Computed values

| Compound | Space group | Functional | Volume per atom [A^3/atom] |
|---|---|---|---|
| triclinic ordered W0.5Mo0.5O2 | P-1, triclinic | HSEsol | 10.9 |
| orthorhombic Co4Ge6Mn3 | Cmm2, orthorhombic | DFT-r2SCAN | 13.3 |